| Formula | Symmetry | Functional | Result |
|---|---|---|---|
| Cu2MnSnTe3S | Cm, #8 | r2SCAN + SOC | magnetic anisotropy constant 0.076 MJ/m³; magnetic anisotropy energy 0.10 meV per magnetic atom |
| Hf3Cu8 | Pnma, #62 | r2SCAN | plasma frequency 1.79 eV; rms Fermi velocity 1.75 ×10⁵ m/s; resistivity times mean free path 29.5 ×10⁻¹⁶ Ω m²; lowest plasma frequency 1.72 eV; highest plasma frequency 1.84 eV; resistivity times mean free path along best axis 28.2 ×10⁻¹⁶ Ω m² |